DFT results

CoAuIn [Imma]; DFT (r2SCAN); formation enthalpy: 0.0 eV per atom
Zr2PdSi2 [Immm], at 6 GPa; optB88-vdW; computed energy gap: 0.0 eV
tetragonal CoNi7 [I4/mmm, No. 139]; PET-OMat-S (machine-learned potential); cell volume per atom: 11 Å3/atom
hexagonal NbS2 [P6_3/mmc, No. 194]; r2SCAN+D3(BJ); cell volume per atom: 19 Å3/atom